DFT-HSE06 run on diamond cubic Si (space group Fd-3m), O on Si's site, neutral, O relaxed off the site, like an interstitial beside a vacancy (remark: from a small supercell, whose images affect the defect strongly) finished: O–Si distance for the 2 nearest Si atoms among the neighbors of O and of its initial site = 1.69 angstrom, O–Si stretching force constant for the 2 nearest Si atoms among the neighbors of O and of its initial site = 15.7 eV/Å², oxygen–silicon separation for the 3rd to 4th closest Si atoms in the combined coordination environment of O and its starting site = 3.00 angstrom, longitudinal spring constant between oxygen and its 3rd through 4th nearest silicon atoms among the neighbors of its relaxed and initial positions = 0.2 eV/Å²
ωB97M-V/SMD//B3LYP-D4 with no outer waters and a literature proton hydration energy run on H⁺ release in aqueous medium ([SiF2(OH)2] + H2O ⇄ [SiF2(OH)3]⁻ + H⁺) (remark: this method missed its lab check; the method's mean absolute error on like measurements is 4.1 log units) finished: −log₁₀ K_a (T = 25 °C) = 2.5, standard molar Gibbs energy of reaction at 25 °C = 14.0 kJ/mol
r2SCAN+rVV10 run on COS adsorbed on the α-quartz SiO2 (0001) surface (9.7 geminal silanols nm⁻²), molecularly adsorbed at 0.70 per nm² (remark: this method missed its lab check) finished: E_ad (negative values indicate attraction to the surface) = -0.26 eV
DD-r2SCAN run on InGaZnO4 (space group P2/m), Rh replacing Ga, ordered cation arrangement, most stable geometry at each charge q (remark: the supercell may bias an open shell's anisotropy; not checked against measurements) finished: strain derivative of the formation energy in charge state 0 under tensile biaxial strain in the (001) plane = -92 meV/%, strain coefficient of the formation energy for uniaxial stress along [100], tension positive, charge state q = 0 = -21 meV/%
DFT-HSE06 run on GeSi3 (space group P-4m2), O replacing Ge, ordered alloy (remark: this method missed its lab check) finished: highest thermodynamically stable charge state = 0.00 e, lowest stable net charge = -1 e
r2SCAN+rVV10//rev-vdW-DF2 run on CH3C(CH)O adsorbed on Mo(321) (remark: the same calculation in rev-vdW-DF2 missed its lab check) finished: energy of formation from CH4(g), H2O(g) and H2(g) = 1.22 eV
ωB97M-V//r2SCAN+rVV10 run on Si0.5Ge0.5(100)-(2×1) with the dangling bond of each dimer atom saturated by one Cl, reaction GeH4 → GeH3* + H*, 1.22 nm² periodic slab model (remark: not checked against measurements; one random arrangement of the alloy) finished: energy of the adsorbed products relative to the separated reactants = 0.22 eV
BEEF-vdW on rescaled rev-vdW-DF2 geometries run on F_W defect 4.6 Å below the W(100) surface, fluorine relaxes away from the ideal site (remark: the same calculation in rev-vdW-DF2 missed its lab check on pure metals) finished: substitution energy ΔE_sub (F source: HF gas minus 0.5 H2, W sink: solid W) = 5.21 eV
ωB97M-V/SMD//B3LYP-D4 run on Si–N bond cleavage by F⁻ in the silicon nitride cluster model Si(NH2)3-N(SiH3)2 in aqueous solution, explicit solvation by 3 further H2O, 1 mol dm⁻³ etchant, by an associative mechanism (remark: this method missed its lab check) finished: electronic complexation energy (reactant complex minus separated reactants) = -37.4 kJ/mol, electronic energy ΔE of the first TS (formation of the silicon-fluorine bond) with the isolated reactants as zero = -20.2 kJ/mol, adduct-intermediate electronic energy measured from the reactants at infinite separation = -38.6 kJ/mol, electronic energy of TS2 (Si-N bond cleavage) relative to the separated reactants = 14.7 kJ/mol, relative electronic energy of the product complex (separated reactants set to zero) = -60.5 kJ/mol
a collision-limit estimate on r2SCAN-D4//PBE0-D3(BJ) run on gas-phase reaction Zr(NCO)(OMe)3 → Zr(OMe)3 + NCO (remark: not checked against measurements) finished: upper-bound log10 k(p→∞) at 200 °C, with k in s⁻¹ = -34.9, upper-bound log10 k(p→∞) at 300 °C, with k in s⁻¹ = -25.4, upper-bound log10 k(p→∞) at 400 °C, with k in s⁻¹ = -18.7
LAK on r2SCAN geometries run on amorphous In-Ga-Zn oxide (In:Ga:Zn = 1:2:1), In atom (bonded to 5 O at 2.03 to 2.24 Å), defect-free, quenched sample 3 (remark: such values missed their lab check, which had only other elements; a learned potential made the glass) finished: C_Q (e²qQ/h) of ¹¹⁵In = 189 MHz
scalar-relativistic MP2 run on free pair of neutral copper and strontium atoms, lowest electronic state found, relative to the separated-atom limit (remark: not checked against measurements; less sure, as one determinant describes the pair poorly) finished: two-body interaction energy at 1.1 Å separation = 72.74 eV, two-body interaction energy at 1.2 Å separation = 46.57 eV, two-body interaction energy at 1.3 Å separation = 29.81 eV, two-body interaction energy at 1.4 Å separation = 19.08 eV
optB88-vdW//r2SCAN+rVV10 run on β-Si3N4(0001) surface with OH and NH densities of 6.0 and 6.0 nm⁻², respectively, reaction OH* + AcOH → OAc* + H2O (AcOH = acetic acid), 1.50 nm² periodic slab model (remark: not checked against measurements; the slab has a lower form) finished: energy of the adsorbed products relative to the separated reactants = -0.29 eV, reaction energy between isolated reactants and isolated products = -0.11 eV, by-product desorption energy = 0.18 eV
DFT-HSE06 run on wurtzite AlN (space group P63mc), complex of O replacing N and Y replacing Al, lowest-energy configuration for each charge state (remark: not checked against measurements) finished: (+/-) thermodynamic transition level above the valence band edge = 5.01 eV, pressure derivative of the (+1/-1) level position above the valence-band maximum = 22 meV/GPa, pressure coefficient of E_C − ε(+1/-1) = 22 meV/GPa
DFT-PBEsol run on interstitial N at the coincidence interface of tetragonal MoSi2(110) with β-Si3N4(0001), one solute atom per 0.53 nm², matched at 3:1 surface cells, rotated by 29.9°, Si3N4 strained by 3.1% and 2.8% (remark: not checked against measurements; an idealized interface, with no sites tried inside the Si3N4) finished: ground-state-site segregation energy from an interstitial site in bulk MoSi2 (negative if energetically favourable) = -3.15 eV
DFT-r2SCAN run on a-In-Zn-O (In:Zn = 5:1) containing an H_i defect, total charge -1, H lying 2.22 Å from the closest O and forming bonds of 1.76, 1.94 and 2.14 Å to In (remark: a learned potential made the glass; this method's wavenumbers just missed their lab check) finished: frequency of the highest harmonic H mode = 1841 cm-1, q_Bader(H) = -0.44 e
ωB97M-V/SMD//B3LYP-D4 run on Si-O bond breaking by HF2⁻(aq) in SiO2 modeled as a Si(OH)3-OSi(OH)3 cluster, explicit solvation by 4 further H2O, 1 mol dm⁻³ etchant, by an associative mechanism (remark: this method missed its lab check) finished: relative Gibbs energy of the pre-reactive complex (25 °C, separated reactants as zero) = -8.8 kJ/mol, ΔG_TS1 relative to the sum of the isolated reactants (Si–F bond making, T = 25 °C) = 34.0 kJ/mol, Gibbs free energy change for forming the intermediate adduct from the separated reactants at 25 °C = 12.0 kJ/mol, relative Gibbs energy of TS2 (Si-O cleavage and H transfer, 25 °C, separated reactants = 0) = 26.7 kJ/mol, Gibbs energy ΔG of the post-reactive complex relative to the reactants at infinite separation (25 °C) = -8.0 kJ/mol
DFT-r2SCAN run on CuAl2 (space group I4/mcm), interstitial C paired with interstitial N, θ-phase structure, supercell of 96 sites, pair separation 4.95 Å, no shared host neighbors, C with 4 Al neighbors, N with 4 Al neighbors (remark: not checked against measurements; may not be converged with the k-mesh) finished: binding energy (positive for attraction) = -0.021 eV
HSE06 on r2SCAN+rVV10 geometries run on zinc blende GaN doped with 4.17% Lu on the cation sites, zero external stress, random alloy modelled by one Ga46Lu2N48 SQS (remark: not checked against measurements) finished: energy relative to the wurtzite phase = 24.3 meV per formula unit
DFT-r2SCAN run on NiSi (space group Pnma), substrate-free layer, 0.67 nm thick, parallel to the (010) plane, 4 layers of atoms, upper face decorated with ordered oxygen adatoms at an areal density of 3.5 nm⁻² finished: relaxed interlayer spacing d_1,2 (layers numbered from the top) = 1.580 angstrom, relaxed interlayer spacing d_2,3 (layers numbered from the top) = 1.651 angstrom, relaxed interlayer spacing d_3,4 (layers numbered from the top) = 1.546 angstrom
CCSD(T)//PBE0-D3(BJ) run on gas-phase reaction BF3 + NH3 → BF2(NH2) + HF (remark: not checked against measurements; the barrier from the reactants' complex may be much higher) finished: one-step enthalpic barrier at 298 K, measured from the isolated reactants = 68.6 kJ/mol
RPBE//rev-vdW-DF2 run on reaction Ru(C2H5)Cp(CO)2* → Ru(cyclo[CCHCHCHCH])(C2H5)(CO)2* + H* on Ru(0001) precovered with 5.0 C2H5 per nm², periodic surface cell of 1.59 square nanometres (remark: the layer rearranges into a higher form than its reference, and a lower one may exist; the search may have missed a lower arrangement of the layer) finished: E_TS relative to the gas-phase reactant = 3.45 eV
PBEsol + Boltzmann transport with electron-phonon scattering run on HgIn (space group R-3m) (remark: the same calculation in r2SCAN missed its lab check) finished: electron-phonon resistivity at 295 K along [100] = 15.7 μΩ cm, c-axis phonon-limited resistivity at 295 K = 13.5 μΩ cm, phonon-limited electrical resistivity at 295 K from the direction-averaged conductivity = 14.9 μΩ cm, phonon-limited electron mean free path at 295 K, calculated as ρλ divided by the phonon-limited resistivity = 5.50 nm
DFT-r2SCAN run on Al-terminated θ-CuAl2(110) / 7 atomic planes of Ti-terminated rock-salt TiN(111) / Al-terminated θ-CuAl2(110) junction, bottom-up layer order, 7:19:7 surface meshes in the common cell, largest strain 1.8%, in-plane misorientation of close-packed rows 10° between layers 1 and 2 and 10° between layers 2 and 3 (remark: an idealized interface) finished: interlayer spacing at the TiN/top CuAl2 interface = 2.11 angstrom, nearest-neighbour N–Al spacing (minimum) between the TiN and the overlying CuAl2 = 3.30 angstrom, nearest-neighbour N–Cu spacing (minimum) between the TiN and the overlying CuAl2 = 3.33 angstrom, nearest-neighbour Ti–Al spacing (minimum) between the TiN and the overlying CuAl2 = 2.56 angstrom, nearest-neighbour Ti–Cu spacing (minimum) between the TiN and the overlying CuAl2 = 2.49 angstrom
HSE06 on r2SCAN geometries run on amorphous InGaO_x (In/Ga = 1/1), O atom (bonded to 3 Ga; 3.35 Å from the defect) at interstitial H (charge +1; as a hydroxyl; nearest metals Ga at 2.3 Å, Ga at 2.3 Å, Ga at 2.5 Å, Ga at 2.9 Å and In at 3.2 Å) (remark: such values missed their lab check; a learned potential made the glass) finished: ¹⁷O NMR quadrupolar coupling parameter C_Q = 5.75 MHz
DFT-r2SCAN run on amorphous In-Zn oxide (In:Zn = 2:1), O atom (bonded to 3 In and 1 Zn; 3.36 Å from the defect) at an O vacancy holding one H (charge -1; as H on metal; the missing O was bonded to 3 In and 1 Zn; nearest metals Zn at 1.8 Å, In at 1.8 Å, In at 2.2 Å, Zn at 2.9 Å and In at 3.2 Å) (remark: not checked against measurements; a learned potential made the glass; it may ionize in a larger cell; metals trap two of the electrons, and in HSE06 such forms are almost never as stable as charge +1; without the cell's charged background, about 0.2 eV higher per unit of positive charge; with the core hole its sign may differ) finished: initial-state O 1s core-level shift (CLS) from the mean O binding energy in the defect-free film = 0.30 eV, change in the atom's initial-state O 1s binding energy on introducing the defect = 0.10 eV
r2SCAN + Landauer transport run on F (interstitial) at a grain boundary in NiAl (CsCl prototype, symmetric tilt, Σ5 (310)[001]), solute concentration per unit boundary area: 1.29 nm⁻² (remark: this method missed its lab check on pure metals' clean boundaries) finished: additional specific resistance due to the solute = 0.090 fΩ m², RA product = 0.665 fΩ m², mean electron reflection probability = 40.0 %, Landauer conductance per unit cross-sectional area = 0.6010 ×10¹⁵ S/m²
DFT-r2SCAN run on ferroelectric orthorhombic HfO2, Cu interstitial migration, path: the lowest for long-range travel along one line, charge +2 (remark: the supercell may bias an open shell's anisotropy; not checked against measurements) finished: energy barrier to migration with the cell volume changed hydrostatically by -1.5% = 1.941 eV, energy barrier to migration with the cell volume changed hydrostatically by +1.5% = 1.846 eV, E_m at -2% biaxial (001) in-plane strain = 1.980 eV, E_m at +2% biaxial (001) in-plane strain = 1.842 eV, activation energy for migration with uniaxial stress along [100] giving -1% strain = 1.910 eV, activation energy for migration with uniaxial stress along [100] giving +1% strain = 1.874 eV
ωB97M-V//ωB97X-D3(BJ) run on the reactant complex of the gas-phase oxidative addition Ir(acac)(CO) + CH3OH → IrH(CH3O)(acac)(CO), singlet; acac: acetylacetonate (remark: not checked against measurements) finished: enthalpy minus the summed enthalpies of the isolated reactants, all at 298 K = -135.7 kJ/mol
B3LYP-D4/C-PCM run on the intermediate in the aqueous cleavage of the W-O bond of WO2(OH)-OWO2OH (a cluster model of WO3) by HF, 3 further explicit waters, etchant at 1 mol/L, a path on which the metal first binds the new group; at this point: with the bond whole and a new group other than water on the metal finished: length of the W–O bond to the leaving group = 1.956 angstrom, new-bond length d(W–F) = 1.925 angstrom, angle θ between the newly formed bond and the bond to the leaving group (LG) = 154 °
RPBE//rev-vdW-DF2 run on reaction Mo(N(CH3)2)2* + H* → Mo(N(CH3)2)* + HN(CH3)2* on Si-terminated tetragonal MoSi2(112) finished: E_a relative to separately adsorbed reactants = 1.83 eV
r2SCAN+rVV10 run on a-HfSiO4, reaction Hf-O + H2O → Hf-OH + H-O of one molecule with one Hf-O bond, one site picked for a low TS (d(Hf–O) = 2.1 Å, CN(attacked Hf) = 5 O, CN(leaving O) = 3 Hf, ∠Hf–O–Hf = 97° and 108° to the bond), product (remark: a learned potential made the glass; the attacked bond doesn't fully break) finished: Bader charge on the attacked Hf atom = 2.63 e, Bader charge q(O) of the leaving atom = -1.34 e, AIM charge on the oxygen atom from the reactant molecule = -1.29 e, AIM charge on the hydrogen atom being transferred = 0.69 e